Simulation summary

SrCu$_{2}$O$_{2}$ in I4$_{1}$/amd, No. 141, La dopant on a Sr site
functional: DD-RSH-CAM
remark: further charges may be stable
(+1/-1) CTL above the VBM: 3.81 eV
(+1/-1) CTL below the CBM: 0.38 eV

AuTe₂F in Cm
functional: r2SCAN+rVV10
Te–F nearest-neighbor distance: 2.09 Å
Au–Te nearest-neighbor distance: 2.67 Å

α-quartz germanium oxide in P3$_{1}$21, No. 152, Hf dopant on a Ge site paired with a missing Ge atom
functional: DFT-HSE06
remark: Hf_Ge–v_Ge(-4) may not be converged
metastable (-3/-4) CTL above the VBM: 4.28 eV
metastable (-3/-4) CTL below the CBM: 1.18 eV

ThGeO4 in I41/a, (101) surface, ending in O over Ge
functional: DFT-r2SCAN
energy of filled surface states above the top of the valence band: 0.54 eV
azimuthally averaged tensile surface stress: -1.3 N/m

CdC$_{4}$N$_{2}$H$_{4}$Cl$_{2}$ in C2/m, No. 12, Se dopant on a Cl site
functional: r2SCAN+rVV10 with HSE06 band edges
emission FWHM at 300 K for hole capture in charge state -1: 0.43 eV

Mn$_{2}$Ge(11$\bar{2}$1) in P$\bar{6}$2m, No. 189, terminated by 2 Ge over 2 Mn
functional: DFT-r2SCAN
vacuum work function: 4.44 eV

ZrCo$_{2}$Si$_{2}$(101) in I4/mmm, No. 139, terminated by Co over Si
functional: DFT-r2SCAN
vacuum work function: 4.75 eV

PbS$_{3}$(001) in P2$_{1}$/m, No. 11, terminated by Pb over S, from the bulk band edges
functional: DFT-HSE06
ionization energy: 4.51 eV

C$_{26}$H$_{22}$Bi$_{2}$Br$_{6}$S$_{4}$(01$\bar{1}$) in P$\bar{1}$, No. 2, terminated by H over H and Br, from the bulk band edges
functional: r2SCAN+rVV10
ionization energy: 5.26 eV

NiTi$_{2}$S$_{4}$(20$\bar{1}$) in C2/m, No. 12, terminated by S over Ti
functional: DFT-r2SCAN
specific surface energy: 0.51 J m-2

Sr5In2Bi6 in Pbam, (120) surface, ending in Sr over SrBi and, on the other side, ending in SrBi over 2 Bi
functional: r2SCAN+rVV10
average surface energy: 0.54 J m-2
half the trace of the mean surface stress tensor (tensile positive): 0.4 N/m

SrZr$_{0.125}$Hf$_{0.875}$O$_{3}$ in I4/mcm, No. 140, random-alloy phase
functional: DFT-HSE06
remark: The cell didn't keep the structure that is given, since the atoms of one kind of site moved 0.35 Å together, so its values are those of a distorted form
calculated fundamental gap including spin–orbit effects: 5.57 eV
calculated direct band gap: 5.86 eV

cadmium(II) telluride (CdTe), interstitial Te
functional: r2SCAN+rVV10 with HSE06 band edges
unpaired-spin count for q = +1: 1
unpaired-spin count for q = 0: 0.00

Be$_{2}$TeSe in I$\bar{4}$2d, No. 122, As dopant on a Se site
functional: r2SCAN with HSE06 band edges
no-phonon line energy for electron trapping by the defect in charge state 0: 2.23 eV
Franck–Condon relaxation energy on electron trapping by the 0 charge state: 0.19 eV
mean phonon energy ħω for electron capture at q = 0: 57 meV
lower limit of the Huang-Rhys parameter for electron capture at q = 0: 3.4
classical electron capture barrier for charge state 0: 5.39 eV
peak emission energy E$_{em}$ for electron capture at charge 0 (if radiative): 2.03 eV

Mg$_{2}$NF in I4$_{1}$/amd, No. 141, antisite N on the F sublattice
functional: r2SCAN with HSE06 band edges
emission FWHM at 300 K for hole capture in charge state -2: 0.55 eV

Co$_{2}$Mn$_{0.5}$Nb$_{0.5}$Ga in Fm$\bar{3}$m, No. 225, random-alloy phase
functional: DFT-r2SCAN
energy of mixing: -1.9 meV per atom
alloy interaction parameter: -0.030 eV per shared site
net spin magnetic moment per atom: 0.76 μB/atom
mass per unit volume: 8.86 g/cm3
volume in excess of the Vegard's law prediction: 0.4 %

α-quartz silicon dioxide, C dopant on a Si site paired with interstitial O
functional: PBE0
pairing energy (C$_{\mathrm{Si}}^{×}$ + O$_{\mathrm{i}}^{•}$ -> (C$_{\mathrm{Si}}$–O$_{\mathrm{i}}$)$^{•}$, positive = bound): 1.78 eV
pairing energy (C$_{\mathrm{Si}}^{×}$ + O$_{\mathrm{i}}^{×}$ -> (C$_{\mathrm{Si}}$–O$_{\mathrm{i}}$)$^{×}$, positive = bound): 1.16 eV

CsSmZnTe$_{3}$(010) in Cmcm, No. 63, terminated by Cs over 2 Te
functional: r2SCAN+rVV10
remark: 4f levels left out
azimuthally averaged tensile surface stress: -0.1 N/m

beta-trilithium tantalate, Ti dopant on a Ta site
functional: r2SCAN with HSE06 band edges
remark: further charges may be stable
free-to-bound emission linewidth at 300 K (electron capture in charge state 0): 0.82 eV

orthorhombic lanthanum indium oxide in Pnma, No. 62, Co dopant on an In site
functional: r2SCAN with HSE06 band edges
unpaired-spin count for q = +3: 3
unpaired-spin count for q = +2: 2
unpaired-spin count for q = +1: 1
unpaired-spin count for q = 0: 0.00
unpaired-spin count for q = -1: 3

α-zirconium(II) iodide, Se dopant on an I site, on the 2e position, fractional coordinates 0.95, 0.25, 0.65
functional: r2SCAN+rVV10 with HSE06 band edges
unpaired-spin count for q = 0: 1
unpaired-spin count for q = -1: 0.00

Y$_{10}$RhAl$_{3}$(10$\bar{1}$0) in P6$_{3}$/mmc, No. 194, terminated by a half layer of Y over Y
functional: DFT-r2SCAN
specific surface energy: 1.12 J m-2

WMoSe$_{2}$S$_{2}$ in P$\bar{6}$m2, No. 187, missing Se atom
functional: DD-RSH-CAM
acceptor ionization energy (0/-1): 1.22 eV
(0/-1) CTL below the CBM: 0.09 eV

Ru$_{0.067}$Hg$_{0.933}$S in F$\bar{4}$3m, No. 216, random-alloy phase
functional: r2SCAN+rVV10
average nearest-neighbor distance d(Hg–S): 2.56 Å
average nearest-neighbor distance d(Ru–S): 2.25 Å

palladium monoselenide (PdSe) in P4$_{2}$/mbc, No. 135, F dopant on a Se site, Wyckoff site 8g, x = 0.4, y = 0.9, z = 0.25, growth conditions minimizing the defect's E$_{form}$
functional: r2SCAN with HSE06 band edges
remark: further charges may be stable
E$_{f}$(q = +1, E$_{F}$ = E$_{VBM}$): -0.24 eV
E$_{f}$(q = 0, E$_{F}$ = E$_{VBM}$): 0.66 eV

delafossite CuRhO$_{2}$(01$\bar{1}$5), terminated by a half layer of RhO$_{2}$ over Cu
functional: DFT-r2SCAN
calculated band gap at the surface: 0.12 eV

WO(P$_{2}$O$_{7}$) in C2/m, No. 12, Li interstitial defect, growth conditions most conducive to defect formation
functional: r2SCAN+rVV10 with HSE06 band edges
remark: further charges may be stable
formation energy (E$_{F}$ = E$_{g}$/2): -0.73 eV

Ag3CrF7 in Cm, (001) surface, ending in F over 2 Ag and, on the other side, ending in 2 F over F
functional: DFT-r2SCAN
average surface energy: 0.38 J m-2
half the trace of the mean surface stress tensor (tensile positive): 0.6 N/m

LBGO stillwellite in P3$_{1}$, No. 144, missing O atom, Wyckoff position 3a (0.01, 0.06, 0.11)
functional: DD-RSH-CAM
remark: further charges may be stable
(+2/0) CTL above the VBM: 5.74 eV
(+2/0) CTL below the CBM: 2.20 eV

Ba2MgB6O12 in R-3, F on O's site, site 18f at 0.01 0.77 0.08
functional: r2SCAN with HSE06 band edges
ZPL energy for hole capture by the -1 charge state: 4.69 eV
Franck–Condon relaxation energy on hole trapping by the -1 charge state: 2.30 eV
average phonon energy for hole capture in charge state -1: 89 meV
classical activation energy for non-radiative capture of a hole by the defect with charge -1: 0.62 eV
PL peak position for radiative hole capture by the -1 charge state: 2.39 eV
emission FWHM at 300 K for hole capture in charge state -1: 1.10 eV

4H-carborundum, Be dopant on a Si site paired with a Mg dopant on a Si site
functional: DFT-r2SCAN
acceptor ionization energy (0/-1): 0.38 eV
(-1/-2) CTL above the VBM: 0.82 eV
(-2/-3) CTL above the VBM: 1.21 eV

Sr$_{2}$CaP$_{2}$ in Ibam, No. 72, Cr dopant on a Ca site
functional: DFT-HSE06
(+2/+1) CTL above the VBM: 0.02 eV
(+2/+1) CTL below the CBM: 1.94 eV
(+1/0) CTL above the VBM: 0.53 eV
donor ionization energy (+1/0): 1.43 eV
acceptor ionization energy (0/-1): 1.13 eV
(0/-1) CTL below the CBM: 0.83 eV